{"compound": "Ga5As4Sb", "space_group": "R3m", "system": "on the lattice of In5As4Sb", "method": "GFN1-xTB (tight binding)", "lowest optical phonon frequency at Γ (imaginary shown as negative) [cm⁻¹]": 31.54}
{"compound": "AlSnTe3", "space_group": "P-31m", "method": "DFT-LDA", "lowest optical phonon frequency at Γ (imaginary shown as negative) [cm⁻¹]": 30.48}